Computed values

Within r2SCAN, Rh3PtGa2 [P2/m, no. 10] (+3% biaxial strain in the (001) plane) is found to have a distance from Pt to its farthest first-shell neighbor of 2.937 angstrom and a (001) out-of-plane strain of -2.467 %.